First-principles data

[r2SCAN] B2 Co4 Fe5 (I4₁/amd): strain at the best simple match to GaAs(001) that keeps its symmetry = 1.2 %